crystal  symmetry  method  result
La3BiS6  R-3  r2SCAN+rVV10  theoretical lowest direct energy gap with spin–orbit effects 2.12 eV
Li3BS3 (lithium orthothioborate)  Pnma  HSE06  theoretical smallest direct band-gap energy E_g,dir 4.17 eV; theoretical energy gap including spin-orbit interaction 4.13 eV
Sc3Hf2Al3  Immm  r2SCAN  single-crystal elastic constant C11 123 GPa; single-crystal elastic constant C12 73.1 GPa; single-crystal elastic constant C13 71.9 GPa; single-crystal elastic constant C22 187 GPa; single-crystal elastic constant C23 1.4 GPa; single-crystal elastic constant C33 199 GPa
Ca2MgGa3  Cm  r2SCAN  single-crystal elastic constant C44 47.2 GPa; single-crystal elastic constant C55 31.5 GPa; single-crystal elastic constant C66 36.3 GPa; single-crystal elastic constant C15 -2.8 GPa; single-crystal elastic constant C25 10.9 GPa; single-crystal elastic constant C35 -5.2 GPa